Simulation summary

formula  symmetry  theory  result
Sr3HgN  Pm-3m  DFT (r2SCAN)  V/N 28.7 Å³/atom
Pt2TlSb3  Pm  DFT (r2SCAN)  middle principal plasma frequency normalised by the highest 0.87; flat-surface solar absorptance 41 %; daylight transmittance at a film thickness of 200 nm 0.00 %; −ε_1/ε_2 at 555 nm 0.05; reflectance at 555 nm 57 %; difference in %R between polarizations (λ = 555 nm) 10 points
Ga2S2Te  I4_1md  DFT (r2SCAN)  mass density 4.21 g/cm³; decomposition energy (negative if stable) -21 meV/atom; energy of cohesion 3.45 eV atom⁻¹
BaGa2S6Si  P1  r2SCAN, of the electrons alone, at long wavelengths  index of refraction 2.280; birefringence δ 0.062